DFT results

Formula  Space group  Case  expt.  Functional  Remark  Result
Cu4Al(10-11) surface  R-3m  4.5 Å film  -  LDA  -  work function 4.65 eV
ordered ScIn0.5Ga0.5O3  P-3m1  neutral O-site vacancy (VO) (next to 3 Ga and 1 Sc), 30-atom cell  -  PBE0  -  computed maximum gap around the Fermi energy 3.320 eV; computed E_gap (HOMO-LUMO) 3.320 eV
RuPdSi4  R-3m  -  -  AM05  -  electronic density of states near the Fermi level (within about 0.4 eV) 0.351 states/eV per atom
BiSbGa2Te6  Pm  two-dimensional (2D) nanosheet, 2 layers  -  HSE06@PBE  doubtful  conduction band minimum below the vacuum level 4.35 eV
beta-Si3N4(0001) surface  P63/m  7.3 Å film  Si3N4 (amorphous): electron affinity 2 eV  rev-vdW-DF2  -  conduction band minimum below the vacuum level 4.11 eV
Be2Cd2HgTe5(11-20) surface  R3m  8.6 Å film  -  PBE+D3(BJ)  -  VBM depth below vacuum 5.13 eV
SrGa2Al2  C2/m  (010) surface, 6.6 Å film  -  PET-OMat-S (machine-learned potential)  -  surface energy 0.69 J m⁻²
Ti2CN(11-20) surface  R-3m  9.1 Å film  -  PET-OMat-S (machine-learned potential)  -  surface energy 3.06 J m⁻²
GeSi4C  P3m1  -  -  PBEsol  -  formation energy per atom 0.36 eV atom⁻¹
ordered Al1.5Ga0.5O3  Cm  Zn-on-Al substitution (ZnAl) (site 1 of 3), 1 in 9  -  PBEsol  -  unit-cell parameter a 12.05 angstrom; unit cell dimension b 2.981 angstrom; lattice parameter c 5.690 angstrom; ⟨dNN⟩ (dopant site, 6-fold coordination) 2.076 angstrom; relative change in mean atomic volume 1.891 %
monoclinic GaAlO3(110) surface  C2/m  8.7 Å film  -  PBE  -  conduction band minimum below the vacuum level 4.04 eV
Ta3MoCo2  Fmm2  (110) surface, 4.2 Å film  -  r2SCAN  -  electronic density of states near the Fermi level (within about 0.2 eV) 1.080 states/eV per atom